First-principles data

Zr₂NiAl₈ (P4/mmm)
functional: MACE-MPA-0 (machine-learned potential)
VRH shear modulus G: 75.24 GPa
E_VRH: 185.5 GPa
C11: 205.1 GPa
C12: 63.28 GPa
C13: 74.55 GPa
C33: 205.9 GPa

InBPAs (Pmm2)
functional: PET-OMat-S (machine-learned potential)
VRH shear modulus G: 25.27 GPa
E_VRH: 68.67 GPa
Poisson's ratio (Voigt–Reuss–Hill average): 0.358
hardness (Vickers, empirical estimate): 3.816 GPa
v_L (polycrystal): 4.797 km s⁻¹
transverse elastic wave velocity in the polycrystal: 2.253 km s⁻¹

InGa6N4Sb3 (Cm)
functional: MACE-MPA-0 (machine-learned potential)
VRH shear modulus G: 15.69 GPa
E_VRH: 42.75 GPa
Poisson's ratio (Voigt–Reuss–Hill average): 0.362
v_L (polycrystal): 3.476 km s⁻¹
transverse elastic wave velocity in the polycrystal: 1.616 km s⁻¹
elastic-constant Debye temperature T_D: 203.6 K

Hg₈S₃SeTe₄ (P3m1)
functional: DFT-PBEsol
VRH shear modulus G: 12.57 GPa
E_VRH: 34.63 GPa
C11: 63.52 GPa
C12: 40.37 GPa
C13: 33.52 GPa
C33: 80.93 GPa

LuPtSi (Pnma)
functional: PET-OMAD-S (machine-learned potential)
VRH shear modulus G: 54.66 GPa
E_VRH: 145.1 GPa
Poisson's ratio (Voigt–Reuss–Hill average): 0.327
v_L (polycrystal): 4.109 km s⁻¹
transverse elastic wave velocity in the polycrystal: 2.081 km s⁻¹
elastic-constant Debye temperature T_D: 267.7 K

CaZnAgIn (F-43m)
functional: PET-OMAD-S (machine-learned potential)
VRH shear modulus G: 20.74 GPa
E_VRH: 55.31 GPa
C11: 69.85 GPa
C12: 48.28 GPa
C44: 32.06 GPa
Poisson's ratio (Voigt–Reuss–Hill average): 0.334

Nb₃CN₂ (Ima2)
functional: SevenNet-0 (machine-learned potential)
VRH shear modulus G: 75.64 GPa
E_VRH: 205.8 GPa
Poisson's ratio (Voigt–Reuss–Hill average): 0.361
v_L (polycrystal): 6.876 km s⁻¹
transverse elastic wave velocity in the polycrystal: 3.210 km s⁻¹
elastic-constant Debye temperature T_D: 469.8 K

Be4CdTe5 (I-4m2)
functional: PET-OMat-S (machine-learned potential)
VRH shear modulus G: 30.05 GPa
E_VRH: 75.17 GPa
C11: 94.35 GPa
C12: 17.86 GPa
C13: 35.96 GPa
C33: 84.23 GPa